Formula  Symmetry  Case  Method  Remark  Result
1T-VSe2  P-3m1  -1.6% biaxial strain in the (0001) plane  r2SCAN+D3(BJ)+SOC  -  density of states within about 0.2 eV of the Fermi level 0.526 states/eV per atom; largest spin moment on one atom 1.291 μB; largest orbital moment on one atom, in size 0.026 μB
In4NAs3  R3m  -  TM  -  density of states within about 0.2 eV of the Fermi level 0.099 states/eV per atom
YTa2Ge2  #139  -  r2SCAN  doubtful: the average over energy may be far from the value at the Fermi level itself, and can even change the other way  density of states within about 0.2 eV of the Fermi level 0.268 states/eV per atom
PdAuNiSn2  #156  -  MS-PBEl  -  density of states within about 0.2 eV of the Fermi level 0.399 states/eV per atom
Ba3SnO  #221  lattice fixed to that of Sr3SnO  r2SCAN  -  density of states within about 0.2 eV of the Fermi level 0.102 states/eV per atom
ordered Hf0.5Ti0.5SeTe  #10  -  LDA (VWN)  -  density of states within about 0.2 eV of the Fermi level 0.330 states/eV per atom
Ti2NbMoN2  #44  lattice fixed to that of Ti2VMoN2  PBEsol  -  density of states within about 0.2 eV of the Fermi level 0.550 states/eV per atom; Drude plasma energy (mean over directions) 3.067 eV; resistivity times mean free path, ρλ (mean over directions) 16.40 10⁻¹⁶ Ω m²
BaPdGeSi2  #107  -  LDA  -  density of states within about 0.2 eV of the Fermi level 0.327 states/eV per atom
LaAl2Si2  #164  +3% biaxial strain parallel to (0001)  HSE06  -  density of states within about 0.2 eV of the Fermi level 0.308 states/eV per atom; energy relative to the unstrained cell 15.41 meV/atom; mean in-plane stress, positive in tension 3.601 GPa
Ti4RhAu3  I4/mmm  -  PBEsol  -  density of states within about 0.2 eV of the Fermi level 1.098 states/eV per atom; shear modulus (Hill average) 70.79 GPa; Young's modulus (Hill average) 187.4 GPa; elastic constant C11 253.9 GPa; elastic constant C12 124.2 GPa; elastic constant C13 141.3 GPa
Ca4La4IrRu  #139  (001) biaxial strain, ε_∥ = +1%, ε_⊥ = 0  r2SCAN+SOC  -  density of states within about 0.2 eV of the Fermi level 0.791 states/eV per atom
α′-Ag3In  -  sheared by +3.38% between the [001] and [110] axes  PBEsol  -  density of states within about 0.2 eV of the Fermi level 0.295 states/eV per atom; mean Fermi velocity 12.14 10⁵ m/s; shear stress 0.979 GPa
ZrAu  P4/nmm  -  PBEsol  -  density of states within about 0.2 eV of the Fermi level 0.536 states/eV per atom; mean Fermi velocity 5.031 10⁵ m/s
ZrAl2Ga  #139  -  MS1  -  density of states within about 0.2 eV of the Fermi level 0.302 states/eV per atom; mean Fermi velocity 6.967 10⁵ m/s
Ta2TiSi2C5  #156  -  PBEsol  -  density of states within about 0.2 eV of the Fermi level 0.347 states/eV per atom
Ti3AuAl2  P4/mmm  -  HSE12  -  density of states within about 0.2 eV of the Fermi level 0.559 states/eV per atom
Ca2Zn2SiAl  #187  -  HSE06  doubtful: it relaxed to a cell whose proportions differ from the given one's by over 8%  density of states within about 0.2 eV of the Fermi level 0.409 states/eV per atom
Sr2PtZn  #160  -  PBEsol  -  density of states within about 0.2 eV of the Fermi level 0.617 states/eV per atom; mean Fermi velocity 4.617 10⁵ m/s; shear modulus (Hill average) 10.53 GPa; Young's modulus (Hill average) 27.99 GPa; elastic constant C11 66.54 GPa; elastic constant C12 36.68 GPa
ScTiV2P2  #107  -  r2SCAN+SOC  -  density of states within about 0.2 eV of the Fermi level 0.369 states/eV per atom
MoSi2-type Ti2Pd  #139  -  PBEsol  -  density of states within about 0.2 eV of the Fermi level 0.617 states/eV per atom; mean Fermi velocity 4.159 10⁵ m/s
ZrMo2VSi4  #25  -  HSEsol+SOC  -  density of states within about 0.2 eV of the Fermi level 0.433 states/eV per atom
Sc3Ru2Au  #123  -  LDA  -  density of states within about 0.2 eV of the Fermi level 0.404 states/eV per atom
MoGe  #221  -  HSE06  -  density of states within about 0.2 eV of the Fermi level 0.928 states/eV per atom
TaW2Mo  #216  -  LAK  -  density of states within about 0.2 eV of the Fermi level 0.394 states/eV per atom; mean Fermi velocity 7.665 10⁵ m/s